Compound  Space group  System  Functional  Remark  DOS within ~0.4 eV of E_F [states/eV per atom]
MoWGe₂Si₂  P4mm  Re replacing W (Re_W), 1 in 4  PBE  -  0.191
WTaS₄  P-6m2  Sb replacing Ta (Sb_Ta), 1 in 4  PBE+D3(BJ)  doubtful  0.215